First-principles data

- Ga₃P₂N (space group Cc), -2.4% [010] uniaxial strain: SevenNet-l3i5 (machine-learned potential) elastic strain energy 3.384 meV per atom, longitudinal stress in uniaxial tension (+) or compression (−) -2.602 GPa
- Li₂CdSiO₄ (space group C222₁), +1.5% [001] uniaxial strain: PBEsol calculated band gap Eg 2.77 eV
- TiCuAl₂ (space group P4/mmm): PBEsol bulk elastic modulus 125 GPa
- BaTiO₃ (space group I4/m), -2% biaxial strain parallel to (001): AM05 calculated direct band gap 2.648 eV; vs experimental value: unstrained BaTiO3 (tetragonal, P4mm): smallest direct gap 3.13 eV (single crystal, 298 K, from k^2 extrapolation, optical absorption edge)
- CaPbTi2O6 (space group P4/mmm), at 4 GPa: PBEsol volume change -1.989 %
- ordered W₀.₅Mo₀.₅Te₂ (space group P3̄m1), +0.75% biaxial strain parallel to (0001): rev-vdW-DF2 hole eff. mass (directional harmonic avg.) 1.490 m_0, elastic strain energy 1.253 meV per atom, mean biaxial stress (tension positive) 1.102 GPa
- HfVO₄ (space group P2₁/c), +1.6% [010] uniaxial strain: PBEsol a 5.478 angstrom, length of lattice vector b 4.767 angstrom, c lattice constant 5.497 angstrom, mass density 7.377 g/cm³, mean distance to the closest neighbouring atom 1.938 angstrom, minimum first-shell distance around O 1.903 angstrom
- PtPd₂NiSi₄ (space group Pm): PBEsol a 5.439 angstrom, length of lattice vector b 3.466 angstrom, c lattice constant 5.935 angstrom, mass density 8.591 g/cm³, mean distance to the closest neighbouring atom 2.374 angstrom, cell angle beta (conventional cell) 90.16 deg